Simulation summary

Crystal & Symmetry & System & Method & Remark & Formation energy [eV/atom] & measured \\
\hline
ZrPCl & No. 156 & - & PBE+D3(BJ) & - & -1.16 & - \\
In5AlSb2As4 & No. 25 & - & WC & doubtful: it includes the strain energy of another functional's geometry & -0.18 & - \\
Sr2NbPbO6 & No. 123 & - & DFT-PBE & - & -2.32 & - \\
delafossite-type CuTaN2 & - & - & MACE-MPA-0 (machine-learned potential) & - & -0.61 & - \\
ZrPtNi2Si4 & Pm & - & WC & doubtful: it includes the strain energy of another functional's geometry & -0.57 & - \\
HfSi4C3Ge2 & No. 160 & - & PET-OMat-S (machine-learned potential) & doubtful: it includes the strain energy of another functional's geometry & 0.05 & - \\
BeTe & No. 225 & - & DFT-PBEsol & - & 0.10 & - \\
Cd4SnS3Te2 & No. 107 & - & r²SCAN+SOC & doubtful: it includes the strain energy of another functional's geometry & -0.49 & - \\
ordered GeSe0.2Te0.8 & No. 139 & - & rev-vdW-DF2 & - & -0.17 & - \\
Au3In2Sb & C2/m & - & PET-OMAD-S (machine-learned potential) & - & -0.04 & - \\
ZrN & P63/mmc & started as P63mc & DFT-PBEsol & - & -1.60 & ZrN (Fm-3m): formation enthalpy = -1.89 eV/atom (298 K) \\
InGa3Al2As6 & No. 156 & - & DFT-r2SCAN & doubtful: it includes the strain energy of another functional's geometry & -0.49 & - \\
Fe5Co2Pt2Ni & No. 123 & - & DFT-r2SCAN & doubtful: it includes the strain energy of another functional's geometry & -0.17 & - \\
CdHg4Se5 & Imm2 & - & DFT-PBEsol & - & -0.27 & - \\
ordered Cd0.75Zn0.25F2 & No. 65 & - & SevenNet-l3i5 (machine-learned potential) & - & -2.25 & - \\
HfNbCrN3 & P3m1 & - & DFT-PBEsol & - & -1.23 & - \\